With HISS, we obtain for an As_2O≡Ga• centre near the interface of Al2O3 on Ga-terminated GaAs(001) (0.8 Å into the GaAs from interface 1, the upper cation-terminated (001) face of GaAs against Al2O3, total charge +1, reaction: Ga-H + H in a bond of the channel → bare Ga + H2) (remark: one path at one site in one model; the bonds that change differ from those named; the reactants have a lower arrangement; not checked against measurements) an initial state (IS) energy with the zero set at the noninteracting neutral dangling bond, gas-phase H2 and GaAs valence-band-edge hole of -0.96 eV.